Calculated properties

CuI, doped with 10^15.1 cm⁻³ Na, grown at 200 °C with anion share 1 by VASP (PBEsol with hybrid band edges) → log10 of the free hole concentration p in cm⁻³ 19.03, compensating charge density (log10 of the value in cm⁻³) 16.09, common logarithm of the solubility per cubic centimeter 15.68, supersaturation in energy terms -0.0549 eV
Pa2As3Se in No. 129 by r²SCAN → net spin moment 0.00 μB/atom